According to GW (G₀W₀@PBE), perovskite barium stannate (started as Pm-3m) has a calculated VBM–CBM gap of 2.10 eV. In the lab, BaSnO3 (Pm-3m) shows a band gap of 3.1 eV (perovskite).
At the GGA-PBEsol level, hexagonal AlMoNi6 (#187) (at 2.5 GPa) shows a calculated VBM–CBM gap of 0.00 eV.